First-principles data

Within PBE0-D3(BJ), gaseous SiH3(Me-amd) (Me-amd: N,N'-dimethylacetamidinato) is found to have a smallest Si-H interatomic distance, central atom to ligand of 1.481 Å, a maximum Si-H distance between the central atom and its ligands of 1.496 Å, a smallest Si-N interatomic distance, central atom to ligand of 1.762 Å, a maximum Si-N distance between the central atom and its ligands of 2.534 Å, an intrinsic atomic orbital (IAO) charge of the central Si atom of 0.77 e and a q<sub>Bader</sub>(Si), central atom of 2.82 e.
Within ωB97X-D3(BJ), gaseous SiH2(OH2) (name: aquadihydridosilicon) is found to have a smallest silicon–hydrogen internuclear separation (central atom to ligand) of 1.517 Å, a max. central atom-ligand distance d(Si-H) of 1.527 Å, a Si–O interatomic distance of 2.070 Å, a bond angle ∠(H–Si–H) of 93 deg, a smallest H–Si–O bond angle of 87 deg and a maximum H-Si-O angle of 88 deg.
gaseous SiH2MeCl⁻ (doublet, anion of: chloro(methyl)silane) was studied in ωB97X-D3(BJ) (remark: the ion is at best metastable), where its smallest silicon–hydrogen internuclear separation (central atom to ligand) equals 1.501 Å, its max. central atom-ligand distance d(Si-H) equals 1.555 Å, its Si–C interatomic distance equals 1.906 Å, its Si–Cl interatomic distance equals 2.538 Å, its carbon–silicon–chlorine angle equals 92 deg and its smallest C–Si–H bond angle equals 100 deg.
Within ωB97X-D3(BJ), gaseous SiH2I2⁺ (doublet, rearranged, cation of: diiodosilane) is found to have a d<sub>min</sub>(Si–H) of 1.466 Å and a d<sub>min</sub>(Si–I) of 2.438 Å.
Within ωB97X-D3(BJ), gaseous SiH3(NCO)⁺ (doublet, cation of: (isocyanato)silane) is found to have a smallest silicon–hydrogen internuclear separation (central atom to ligand) of 1.467 Å, a max. central atom-ligand distance d(Si-H) of 1.492 Å, a Si–N interatomic distance of 1.799 Å, a smallest ∠(H–Si–H) of 115 deg, a θ<sub>max</sub>(H–Si–H) of 119 deg and a smallest H–Si–N bond angle of 93 deg.